Calculated properties

ordered Hf0.5Zr0.5O2 in Pc, complex of a Si-on-Hf substitution and an O vacancy, O site, CN = 2 Hf + 1 Zr, ⟨d⟩ = 2.11 Å, M = 1 μB (q = -1) and 0 μB (q = -2) | DFT-HSE06 (remark: it has rearranged away from the named sites; such energies were too low in their lab check) | Franck-Condon photoionization energy for electron release from charge -2 1.83 eV
hydroxylated monoclinic HfO2(-111), with 2.3 terminal OH and 2.3 bridging OH per nm², band of the symmetric Mo-O stretch of O bonded to Hf and Mo (one mode per cell) at the reacting site before the step O-MoO2Cl* + H2O → O-MoO2(OH)* + HCl (earlier: MoO2Cl2 binds at O-H and loses Cl as HCl), 1.3 nm² cell | rev-vdW-DF2 | average length of the bonds undergoing the stretching vibration 1.769 Å
monoclinic (P21/c) Hf0.5Zr0.5O2 with Ti on 12.5% of the cation sites, clamped to the polar phase's (001) plane at +2% biaxial strain, in its own lowest orientation, one quasi-random Hf14Zr14Ti4O64 cell | DFT (LDA) (remark: not checked against measurements) | ΔE vs. polar Pca21 film -77.0 meV per formula unit
Zn2SnO4 (P4122) with 6.25% of the Zn sites occupied by Ta (1.5×10²¹ cm⁻³), charge-neutral periodic doping, site bonded to 6 oxygen atoms, cell fixed to the undoped r2SCAN lattice, dopant site symmetry 1, no spin-orbit interaction | DFT-r2SCAN (remark: not checked against measurements; its carriers are neither clearly free nor bound) | net magnetisation per impurity atom 0.74 μ_B | on-site magnetic moment of tantalum 0.50 μ_B | magnetic moment on the ligands of Ta 0.04 μ_B
free pair of neutral tantalum and mercury atoms, lowest electronic state found, relative to the separated-atom limit | scalar-relativistic CCSD(T) (remark: not checked against measurements; lacks spin-orbit coupling, which matters here) | interatomic potential energy U(r) at r = 2.2 Å 2.080 eV | interatomic potential energy U(r) at r = 2.4 Å 0.672 eV | interatomic potential energy U(r) at r = 2.6 Å 0.075 eV | interatomic potential energy U(r) at r = 2.8 Å -0.139 eV
Mo3Al in Pm-3n, Ca-on-Al substitution, element-rich limits at μ_i = μ_i(pure element) or where a vacancy formation energy reaches zero, other compounds neglected | optB86b-vdW on r2SCAN geometries (remark: not checked against measurements) | defect formation energy of dissolved Ca, Mo-rich chemical potentials, bulk Ca reference 3.47 eV | defect formation energy of dissolved Ca, Al-rich chemical potentials, bulk Ca reference 4.38 eV
MgO in Fm-3m, Ti-on-Mg substitution, spin state with total moment 1 μB for defect charge +1 and 2 μB for defect charge 0 | DFT-HSE06 | configuration-coordinate difference ΔQ between the q = +1 and q = 0 equilibrium geometries 1.15 amu^½ Å | max. atomic displacement, +1/0 0.12 Å
Ru(PF3)4···HCl precursor complex on the gas-phase oxidative-addition pathway to RuHCl(PF3)4, multiplicity = 1 | ωB97X-D3(BJ) | scissile Cl–H bond distance 1.29 Å | MBO(Cl–H) for the bond broken during the reaction 0.94 | Ru-Cl bond distance (bond that forms during the reaction) 2.58 Å | Mayer bond order of the Ru–Cl bond formed in the reaction 0.43 | Ru-H bond distance (bond that forms during the reaction) 3.13 Å | Mayer bond order of the Ru–H bond formed in the reaction 0.00
InGaZnO4 (amorphous, low density, 5.24 g/cm³), O atom (bonded to 3 In and 1 Zn; to 2 In and 2 Zn without the defect; 3.03 Å from the defect) at an O vacancy with one H 4.2 Å away (charge -1; as H on metal; the missing O was bonded to 2 In and 1 Zn; the metals nearest to the vacant site are In at 1.6 Å, In at 1.8 Å, Zn at 2.2 Å, Zn at 2.6 Å and In at 3.4 Å) | DFT-r2SCAN (remark: not checked against measurements; a learned potential made the glass; metals trap two of the electrons, and in HSE06 such forms are almost never as stable as charge +1; without the cell's charged background, about 0.2 eV higher per unit of positive charge; with the core hole its sign may differ) | O 1s XPS binding energy shift (initial-state approximation) referenced to the mean of all O sites in the defect-free film 0.17 eV | ΔE_B(O 1s, initial state) with respect to the same site in the defect-free cell 0.46 eV
(110) surface of NiAl with 1.1 terrace Br per nm², etch step *Ni + *Br → NiBr(g) (the Ni is an adatom, and takes Br from the terrace), periodic surface cell, 0.92 nm² in area | r2SCAN+rVV10 (remark: not checked against measurements; the open-shell product is less sure) | desorption energy of the volatile product 3.54 eV
reaction of W(OH)2Cl3 with H2O to form W(OH)3Cl2 and HCl in the gas phase | PW6B95-D3(BJ)//ωB97X-D3(BJ) (remark: the same calculation in ωB97M-V missed its lab check on transition metals' reaction enthalpies; strong spin-orbit coupling is left out) | ΔH of reaction at 298 K 10.1 kJ/mol
amorphous GaZnO_x (Ga/Zn = 5/1), Ga atom (with a share of the trapped electrons; neighbours O at 1.84, 1.87 and 1.98 Å; nearest metal Ga at 2.43 Å; 1.54 Å from the defect) at an O vacancy holding one H (charge -1; as H on metal; the missing O was bonded to 3 Ga; nearest metals Ga at 1.5 Å, Ga at 1.5 Å, Ga at 1.8 Å, Ga at 3.3 Å and Ga at 3.5 Å) | LAK ΔSCF on r2SCAN geometries (remark: not checked against measurements; a learned potential made the glass; metals trap two of the electrons; without the cell's charged background, about 0.2 eV higher per unit of positive charge) | Ga 2p core-level binding energy shift relative to the Ga average in the defect-free film -0.43 eV
aqueous cleavage of the Si-O bond of the silicon oxynitride cluster model Si(NH2)3-OSiH3 by F⁻ with NH4⁺, 3 more waters included explicitly, 1 mol dm⁻³ etchant with its components already associated, proceeds associatively | ωB97M-V/SMD//B3LYP-D4 (remark: this method missed its lab check) | G(INT3, adduct) − G(separated reactants) at 25 °C -26.7 kJ/mol | Gibbs free energy of the fourth transition state (Si-O bond cleavage) relative to the separated reactants at 25 °C 32.5 kJ/mol | ΔG of the product complex vs. separated reactants (25 °C) -10.0 kJ/mol
(NH2 + H)/Si(100)-(2×1) (one pair per dimer, all NH2 on one side of the row), O atom (bonded to 2 Si of the surface; O-surface Si 1.63 to 1.71 Å) of reacted RuO4 (split into ORu (on Si) and 3 × O (on Si)), adsorption density 0.85 nm⁻² | PBEsol ΔSCF on r2SCAN+rVV10 geometries (remark: its lab check passed, but had no case like this; other products may be lower) | O 1s binding energy (referenced to the vacuum level of the adsorbate-free surface, calibrated to one measured line) 535.04 eV
gaseous GaCl3(NMe3), name: trichloro(trimethylamine)gallium | G0W0@ωB97X-D3(BJ)//ωB97X-D3(BJ) (remark: not checked against measurements) | ionization energy of occupied level 8, counted from the highest, degenerate levels grouped 14.6 eV | ionization energy of occupied level 9, counted from the highest, degenerate levels grouped 15.1 eV | ionization energy of occupied level 10, counted from the highest, degenerate levels grouped 15.5 eV | ionization energy of occupied level 11, counted from the highest, degenerate levels grouped 17.4 eV | ionization energy of occupied level 12, counted from the highest, degenerate levels grouped 18.2 eV | ionization energy of occupied level 13, counted from the highest, degenerate levels grouped 21.4 eV
the reaction CH2N* → HCN* + H* on Pt(111) | harmonic transition-state theory on optB88-vdW//rev-vdW-DF2 (remark: the same calculation in rev-vdW-DF2 missed its lab check on barriers) | log10 of the forward rate constant in s⁻¹ at 200 °C 2.0 | log10 of the forward rate constant in s⁻¹ at 300 °C 4.0 | log10 of the forward rate constant in s⁻¹ at 400 °C 5.5 | base-10 logarithm of the per-site reverse rate constant in s⁻¹ at 300 °C and unit coverages 3.1